DFT results

r²SCAN+D3(BJ) predicts that Zr3S2Se2Te2 in P3m1 (P3m1 order with 18% unlike pairs) (remark: doubtful: a label or description may not fit the structure that was computed) has an energy measured from that of the P3m1 ordering with an unlike-pair fraction of 16% of -22.87 meV atom⁻¹.